## Ga<sub>2</sub>Al<sub>4</sub>Sb<sub>3</sub>As<sub>3</sub> (space group P3m1, No. 156)
DFT (PBEsol) results
density: 4.489 g cm⁻³
mean distance to the closest neighbouring atom: 2.522 Å
length of lattice vector a: 4.165 Å
cell parameter along the c axis: 20.62 Å
average of the 4 shortest interatomic distances from the Sb site: 2.617 Å

## Ba4Pt2AuZn (space group P-6m2)
SevenNet-0 (machine-learned potential) results
cell volume per atom: 40.1 Å3/atom

## Ca<sub>2</sub>MnMoO<sub>6</sub> (space group I4/m, No. 87)
DFT (PBEsol) results
remark: doubtful
density: 4.979 g cm⁻³
mean distance to the closest neighbouring atom: 2.010 Å
length of lattice vector a: 5.328 Å
cell parameter along the c axis: 7.686 Å
average of the 12 shortest interatomic distances from the Ca site: 2.694 Å

## HfZrTi2As2 (space group Cmcm)
AM05 results
remark: doubtful: it includes the strain energy of another functional's geometry
energy relative to the I4mm ordering: -0.586 meV atom⁻¹

## wolframite InNbO<sub>4</sub>, +1.5% uniaxial strain parallel to [010]
G0W0+BSE results
remark: doubtful: the step to a band edge, which was taken from another method's bands, may not hold here
lowest dipole-allowed exciton energy: 4.878 eV
reflectivity at 589 nm: 15.08 %
index of refraction at 589 nm: 2.269

## tetragonal Ag₂FeCuAs₂O₈ (space group #81)
DFT-LDA results
remark: doubtful: it includes the strain energy of another functional's geometry
formation enthalpy: -0.91 eV per atom

## VTi<sub>2</sub>Si<sub>2</sub>C<sub>5</sub> (space group P3m1, No. 156), (11-20) in-plane biaxial strain of -1.5%
DFT (PBEsol) results
length of lattice vector a: 3.155 Å
cell parameter along the c axis: 12.94 Å
density: 3.859 g cm⁻³
mean distance to the closest neighbouring atom: 1.910 Å
d<sub>min</sub>(V–first shell): 1.921 Å
maximum distance from V to its first-shell neighbors: 1.933 Å

## InCuO (space group Cmme, No. 67)
DFT (PBEsol) results
length of lattice vector a: 5.946 Å
b: 8.509 Å
cell parameter along the c axis: 4.037 Å
density: 6.321 g cm⁻³
mean distance to the closest neighbouring atom: 1.992 Å
d<sub>min</sub>(O–first shell): 1.819 Å

## Hf<sub>2</sub>MnIn (space group P4/mmm, No. 123)
r2SCAN meta-GGA results
length of lattice vector a: 3.211 Å
cell parameter along the c axis: 7.154 Å
density: 11.86 g cm⁻³
mean distance to the closest neighbouring atom: 2.811 Å

## MgAl<sub>2</sub>S<sub>4</sub> (space group R-3m, No. 166)
PET-OMat-S+D3(BJ) (machine-learned potential) results
C<sub>44</sub>: 15.20 GPa
isotropic Poisson ratio (VRH): 0.269

## SbBSe (space group R-3m, No. 166), (0001) in-plane biaxial strain of +4.5%
HSE06 hybrid DFT results
N(E) within ~0.2 eV of E<sub>F</sub>: 0.116 states/eV per atom

## Sn<sub>2</sub>CdBr<sub>6</sub> (space group P-31m, No. 162)
rev-vdW-DF2 results
cell volume per atom: 32.7 Å3/atom